Calculated properties

Formula & Symmetry & Method & Remark & Result \\
\hline
TaMo & Pm-3m & SCAN & doubtful: it includes the strain energy of another functional's geometry & energy of mixing from Mo and Ta in the Im-3m structure -203.7 meV/atom \\
Ta-Mo compound Ta$_{3}$Mo & P4/mmm & EAM (force field) & - & energy of mixing from Mo and Ta in the Im-3m structure -71.55 meV/atom \\
Ta-Mo compound Ta$_{3}$Mo$_{5}$ & Im-3m & MACE-MPA-0 (machine-learned potential) & - & energy of mixing from Mo and Ta in the Im-3m structure -157.1 meV/atom; Poisson's ratio (Hill average) 0.354; longitudinal speed of sound in a polycrystal 5.648 km/s; transverse speed of sound in a polycrystal 2.685 km/s; elastic Debye temperature 352.6 K \\